First-principles data

| Crystal | Space group | Case | Theory | Remark | Result |
|---|---|---|---|---|---|
| gaseous Co(O2CH)2 | - | name: bis(formato)cobalt | binary-encounter-Bethe (BEB) theory on Hartree-Fock orbitals with an ωB97M-V threshold | not checked against measurements; Hartree-Fock's electronic state may differ from DFT's | total electron impact ionisation cross-section at 100 eV 11.0 Å²; total electron impact ionisation cross-section at 200 eV 9.92 Å²; total electron impact ionisation cross-section at 500 eV 6.52 Å²; total electron impact ionisation cross-section at 1000 eV 4.15 Å² |
| SiCl2 adsorbed on silicon (100)-(2×1) terminated with one H per dimer atom | - | coverage 0.85 per nm², intact | r²SCAN+rVV10 | at best metastable, as a reacted form is lower in r2SCAN+rVV10 | deformation energy of the substrate 0.04 eV; deformation energy of the adsorbate 0.01 eV; interaction energy of adsorbate and substrate frozen in their adsorbed geometries -0.68 eV; nonlocal dispersion component of E_ads -0.32 eV; ΔZPE_ads 0.03 eV; highest harmonic wavenumber of the adsorbate 477 cm-1 |
| SiH4 adsorbed on Si0.5Ge0.5(100)-(2×1), with one Cl on each dimer atom | - | coverage 0.82 per nm², intact | r²SCAN+rVV10 in VASP | not checked against measurements; one random arrangement of the alloy | adsorption energy, negative when adsorption is favourable -0.14 eV |
| reaction TaCl5* + AlH3* → AlH3Cl* + TaCl4* on the Al-terminated Al3Ta(110) surface | - | - | harmonic transition-state theory on optB88-vdW//rev-vdW-DF2 | the same calculation in rev-vdW-DF2 missed its lab check on barriers | base-10 logarithm of the per-site forward rate constant in s⁻¹ at 200 °C and unit coverages 6.6; base-10 logarithm of the per-site forward rate constant in s⁻¹ at 300 °C and unit coverages 7.7; base-10 logarithm of the per-site forward rate constant in s⁻¹ at 400 °C and unit coverages 8.4 |
| InGaZnO4 | P2/m, no. 10 | Li substitutional on Zn, Ga and Zn ordered in rows, charge 0, spin 1/2, about C1 symmetry, nucleus: Ga with 5 O at 1.87 to 2.12 Å, 1.91 Å from the atom with the most spin | PBEsol on HSE06 geometries | - | spin density integrated over the atom's Voronoi cell -0.007 electrons |
| reaction Ru(cymene)(chd)* → Ru(cyclo[CH2CHCHCHCHCH])(cymene)* + H* on Ru(0001) | - | chd: 1,3-cyclohexadiene, cymene: p-cymene | harmonic transition-state theory on RPBE//rev-vdW-DF2 | the reactant is unbound in this method, so this means little | log10(k1/s⁻¹), forward step, T = 200 °C 12.5; log10(k1/s⁻¹), forward step, T = 300 °C 12.7; log10(k1/s⁻¹), forward step, T = 400 °C 12.8 |
| reaction Al(acac)(CH3)* → Al(acac)* + CH3* on Al/Sc-terminated Al3Sc(111) | - | acac: acetylacetonate | RPBE//rev-vdW-DF2 | - | reaction barrier measured from the adsorbed reactant 0.64 eV |
| monoclinic HfO2 | P2_1/c, no. 14 | As substitutional on Hf, net spin 0 μB at charge -3 and 1 μB at charge -4 | DD-r²SCAN | one charge is never the lowest (negative U); the same atoms are lower as another defect; a lower electronic state was found; it has rearranged away from the named sites; from an extrapolated curve; such values missed their lab check | relaxation energy in charge state -4, from the equilibrium geometry of charge state -3 3.76 eV |
| gaseous IrO2Cl2⁺ | - | singlet, cation of: dichlorodioxoiridium | ωB97M-V//ωB97X-D3(BJ) | - | singlet–triplet splitting ΔEST (triplet minus singlet, no ZPE) 0.42 eV |
| clean (010) surface of orthorhombic NiSi (Pnma, b < a and b < c) | - | tricarbonyl(trimethylenemethane)ruthenium adsorbed on a full inhibitor layer of (dimethylamino)trimethylsilane (bound by SiMe3(NMe2) → SiC5H14N* + ½ H2; 0.9 per nm²), 1.13 nm² cell | r²SCAN+rVV10 | not checked against measurements; the slab has a lower form | adsorption energy of the intact molecule, negative when bound -1.15 eV |
| Hf5CuSb3 | P6_3/mcm, no. 193 | r2SCAN structure | PBEsol + Boltzmann transport with a constant mean free path | the same calculation in r2SCAN missed its lab check; so anisotropic that a polycrystal's value can lie far from the mean | apparent carrier conc. n_Hall at 295 K (from magnitude of avg. RH) 1.08 ×10²² cm⁻³; ratio of Hall mobility to mean free path (in nm) at 295 K 2.58 cm² V⁻¹ s⁻¹ |
| tetragonal (P42/nmc) Hf0.5Zr0.5O2 with Sr on 6.25% of the cation sites and compensating vacancies on 3.12% of the O sites | - | stress-free, one quasi-random Hf15Zr15Sr2O62 cell | GGA-PBEsol | the same calculation in r2SCAN+rVV10 missed its lab check; the tetragonal cell is distorted, and is tetragonal only on average | mean static dielectric constant at fixed strain 33.9; lowest principal clamped static permittivity ε^S 28.5; middle eigenvalue of the static dielectric tensor at fixed strain 33.4; highest principal static relative permittivity at constant strain 39.7 |